[HSE06 hybrid DFT] Ge4SSe3 [P-1], point defect Pb_Ge, chemically ordered alloy, 2i lattice site, coordination shell of 1 S and 2 Se with mean radius 2.53 Å: distance from the Pb atom to its nearest neighbour, S (charge 0) = 2.76 Å, displacement of the Pb atom from the lattice site (charge 0) = 0.27 Å